When ReCoCl$_{6}$ [P$\bar{6}$] is calculated with r2SCAN+U+rVV10, the largest site-resolved magnetic moment is 2.59 Bohr magnetons, the saturation magnetic polarisation J$_{s}$ is 0.00 T and the energy change from FM to the most stable non-FM ordering is -67 meV per magnetic atom.

We ran r2SCAN+U on KCr2OF5 [P4/mmm] and found that its density is 3.63 g/cm³ and its E$_{hull}$ (compound itself excluded from the hull) is 118 meV/atom.